| formula | symmetry | system | functional | remark | result |
|---|---|---|---|---|---|
| isolated Zn adatom at a close-packed step edge of Ni(100) | - | - | transition-state theory on RPBE | the same calculation in r2SCAN+rVV10 missed its lab check on barriers | rate per path of hopping along the step's foot (25 °C) 1.3e+08 s⁻¹; rate per path of hopping along the step's foot (100 °C) 9.8e+08 s⁻¹; rate per path of hopping along the step's foot (250 °C) 1e+10 s⁻¹; rate per path of hopping along the step's foot (400 °C) 3.6e+10 s⁻¹ |
| (2×1) Si(100) with H on every dimer atom, one each | - | etch step (*Si)2(*SiH)SiI + I(g) → (*Si)2SiI2 + *SiH• (I• breaking the Si-Si dimer bond), 1.18 nm² cell | r2SCAN+rVV10 | without the halogen atom's spin-orbit coupling | zero-point correction to the adsorption energy before reaction 0.01 eV |
| InGaZnO4 (IGZO) | P2/m, no. 10 | Al–vacancy defect pair (Al_Zn–V_Zn), with its cations ordered, net spin 1 μB at charge +2 and 0 μB at charge +1 | HSE | one charge is never the lowest (negative U); such values missed their lab check | relaxation energy (charge +2, from the geometry of charge +1) 1.32 eV; Huang Rhys factor (charge +2, from the geometry of charge +1) 36; effective phonon energy (charge +2, along the +2/+1 configuration coordinate) 32 meV; relaxation energy (charge +1, from the geometry of charge +2) 1.56 eV; Huang Rhys factor (charge +1, from the geometry of charge +2) 41; effective phonon energy (charge +1, along the +2/+1 configuration coordinate) 35 meV |
| baddeleyite (zirconium dioxide) | - | Cl–Si defect pair (Cl_O–Si_Zr), charge +1, on the O site with 3 Zr at 2.05 to 2.16 Å | r²SCAN | such values missed their lab check, which had only other elements | initial-state Zr 3d binding-energy shift from the perfect crystal (one atom 3.2 Å from the defect's centre, the lower in value of 2 sorts there) 0.22 eV; initial-state Zr 3d binding-energy shift from the perfect crystal (one atom 3.2 Å from the defect's centre, the higher in value of 2 sorts there) 0.29 eV; initial-state Zr 3d binding-energy shift from the perfect crystal (one atom 3.3 Å from the defect's centre) 0.04 eV; initial-state Zr 3d binding-energy shift from the perfect crystal (one atom 3.5 Å from the defect's centre) 0.23 eV; initial-state Zr 3d binding-energy shift from the perfect crystal (one atom 4.0 Å from the defect's centre) 0.12 eV |
| reactant complex of the gas-phase abstraction Ru(cod)(CO)3 + CH3 → Ru(cyclo[CH2CH2CHCHCH2CHCHCH])(CO)3 + CH4 | - | doublet; cod: 1,5-cyclooctadiene | r2SCAN-D4//ωB97X-D3(BJ) | not checked against measurements | enthalpy at 298 K relative to the separated reactants -3.9 kJ/mol |
| cleavage of the Si–Ge bond by aqueous F⁻ in the SiF3-Ge(SiH3)3 cluster model of SiGe | - | 3 further explicit waters, etchant at 1 mol/L, an alternative to the lowest path found, associative path | ωB97M-V/C-PCM//B3LYP-D4 | this method missed its lab check; rough, as a constrained structure stands in for a saddle; ωB97M-V's barriers for Ge and SiGe are far above those from measured etch rates | Gibbs energy barrier at 25 °C (largest rise from the reactants or any minimum reached first) 36.2 kJ/mol |
| hydroxylated β-Ga2O3(010) with 5.8 terminal and 5.8 bridging OH/nm² | - | reaction O-InCl2* + H2O → O-InCl(OH)* + HCl (co-reactant's ligand exchange; following O-H* + InCl3 → O-InCl2* + HCl; the grafted In is bonded to one O and two OH of the surface), 1.37 nm² cell | transition-state theory on ωB97M-V//r2SCAN+rVV10 | r2SCAN+rVV10 missed its lab check on barriers; the barrier may be largely the molecule's release from another site; the products lie above the transition state | log10 of the rate constant of crossing the barrier in s⁻¹ (from the adsorbed state, 300 °C) 3.2; log10 of the rate constant of crossing the barrier in s⁻¹ (from the adsorbed state, 400 °C) 4.6 |
| extra O atom at an interstitial site near the amorphous HfO2/amorphous InGaZnO4 interface | - | 0.7 Å into the amorphous InGaZnO4 from interface 2, bonded to 1 Hf + 1 In + 1 O at charge +1, bonded to 2 Hf + 1 In at charge -2 | HSE | one site in one model; the defect moves or rebonds away from this site | net spin moment (charge state -2) 0.00 μB; length of the O atom's shortest bond, to In (charge state -2) 2.057 Å; intrinsic atomic orbital (IAO) charge of the O atom (charge state -2) -0.80 e |
| a shorted capacitor of wurtzite Al0.67Sc0.33N (0001) between Mo(110) electrodes | - | 8 cation planes thick, ordered alloy with zigzag chains of the rarer cation, bcc Mo strained to fit the film, single domain, with 1/3 F added for each outermost cation at its top interface | r2SCAN+rVV10 | not checked against measurements; an interface reacted | difference between the polarities in the two interfaces' mean electron barrier (polarized up minus down) -0.04 eV; energy difference between the polarities (polarized up minus down) -0.22 J/m²; voltage on the top electrode that makes both polarities equally stable (to first order) 0.10 V |
| 4-atom iron cluster on an unsupported MoS2 monolayer with one out of 16 upper-layer S atoms missing | - | lowest form found, unreacted with the surface | r2SCAN+rVV10 in VASP | this method missed its lab check; rests on an intact structure that is metastable against reacting with the surface | binding energy per atom against free atoms (positive if bound) 3.43 eV |
| extra Ga atom at an interstitial site near the amorphous HfO2/amorphous InGaZn4O7 interface | - | 0.1 Å into the amorphous HfO2 from interface 2, bonded to 5 O at charge +3, bonded to 5 O at charge +1 | HISS | one site in one model; one charge is only metastable; the same calculation in HSE06 missed its lab check | transition level above valence band of amorphous InGaZn4O7 (+3/+2) 4.69 eV; transition level above valence band of amorphous InGaZn4O7 (+3/+1) 3.70 eV |
| interstitial O in amorphous In-Zn oxide (In:Zn = 1:3) | - | at a site where it rests at charge 0 as a peroxide ion, with O bonded to Zn at 2.01 Å, Zn at 2.09 Å, In at 2.21 Å, and O bonded to Zn at 1.97 Å, In at 2.15 Å | HSE06 (relaxed in HSE06) | a learned potential made the glass; not checked against measurements, and a related check on crystals missed; one site in one model | effective correlation energy U -0.87 eV |
| lone Al adatom on 1.5% biaxially compressed Co(0001) | - | - | RPBE | - | distance to the nearest Co atom (at the easiest hop's saddle) 2.35 Å; height above the clean surface's outermost atom (at the easiest hop's saddle) 1.93 Å; Bader charge (at the easiest hop's saddle) 0.84 e; magnitude of its Hirshfeld spin moment (at the easiest hop's saddle) 0.02 μB |
| α-cristobalite SiO2(101) with a single-silanol density of 4.9 nm⁻² | - | reaction Al-O-H* + GaMe3 → Al-O-GaMe2* + CH4 (next cycle's ligand exchange; following O-H* + AlMe3 → O-AlMe2* + CH4 and then O-AlMe2* + H2O → O-AlMe(OH)* + CH4 and then O-AlMe(OH)* + H2O → O-Al(OH)2* + CH4; the grafted Al is bonded to one O and one OH of the surface), 1.63 nm² cell | r2SCAN+rVV10 | the reference surface relaxed to a lower form; the starting fragment isn't quite the equation's | highest occupied level of the slab (after the step, with any gaseous product gone, relative to vacuum) -6.75 eV; lowest unoccupied level of the slab (after the step, with any gaseous product gone, relative to vacuum) -1.17 eV; change in the cell's outward dipole (after the step, with any gaseous product gone, from the surface before the step) 0.13 e Å |
| amorphous In-Ga oxide (In:Ga = 1:5) | - | O atom (bonded to 1 In and 2 Ga; 1.70 Å from the defect) at interstitial H (charge +1; as a hydroxyl; nearest metals Ga at 2.4 Å, In at 2.6 Å, Ga at 2.7 Å, Ga at 2.9 Å and Ga at 3.0 Å) | r²SCAN | not checked against measurements; a learned potential made the glass; without the cell's charged background, about 0.2 eV higher per unit of positive charge; with the core hole its sign may differ | initial-state O 1s binding-energy shift (relative to its element's mean in the defect-free film) -0.16 eV; initial-state O 1s binding-energy shift (relative to the same atom without the defect) 0.26 eV |
| reaction HI* → H* + I* on Mo(110) precovered with 2.3 acac per nm² | - | 1.75 nm² cell, acac: acetylacetonate | harmonic transition-state theory on RPBE//rev-vdW-DF2 | the layer rearranges into a higher form than its reference, and a lower one may exist; the layer has a lower arrangement that the search missed; the saddle is mainly another motion than the bond's breaking | log10 of the backward rate constant in s⁻¹ (300 °C, per site at unit coverages) -12.1 |